Simulation summary

- zinc-blende BP (F-43m, No. 216), +1% strain applied along the [110] axis: BLYP strain energy Es 1.327 meV/atom, applied uniaxial stress (σ > 0 for tension) 3.481 GPa
- B₂Al₂P₃As (P3m1, No. 156): LDA (remark: without LO-TO splitting) highest phonon wavenumber at q = 0 (without LO–TO splitting) 705 cm-1
- YZnP (P-6m2, No. 187): r2SCAN atomic volume 18 Å³ per atom
- SrMgAgSn2 (I-4m2), -3% uniaxial strain along [001]: AM05 computed band gap 0.0 eV